N₂ molecule at an interstitial site in amorphous InGaZnO with an In:Ga:Zn ratio of 1:3:2 by HSE06 hybrid DFT (remark: a learned potential made the glass; not checked against measurements; a lower hop is often missed; one hop doesn't show how mobile it is) -> standard deviation over sites beside voids of the lowest single-hop barrier (charge 0, N2 moves to another place) 0.91 eV